Formula; System; Method; Remark; Result
freestanding (110)-oriented tetragonal ZrO₂ (P42/nmc) thin film with a thickness of 6 cation layers; reference cell for hkl: 3.6 × 3.6 × 5.2 Å, adsorbate loading per face: 4 H₂O per 26 Å²; HSE06 on r²SCAN+rVV10 geometries; "this method missed its lab check; some molecules are loosely bound and turn easily; sensitive to the arrangement of H; the k-mesh can miss a band edge"; ionization energy (IE) from the bulk VBM to the mean vacuum level of the two faces 7.46 eV
a free-standing (001) film of 2 cation layers cut from polar orthorhombic (Pca21) HfO2; polar axis c, with 2 H2O taken up on each face per 26 Å² cell, faces named by its polarization as cut; r²SCAN+rVV10; "not checked against measurements; the film left that phase as it relaxed, and what it became depends on the search; sensitive to the arrangement of H; the k-mesh can miss a band edge"; "ionisation energy of the positively polarised face 5.04 eV; IP on the negative side of the polarization 5.04 eV; EA of the positively polarized surface 0.67 eV; electron affinity of the negative polar surface 0.67 eV; theoretical energy band gap (counting any surface states) 4.37 eV"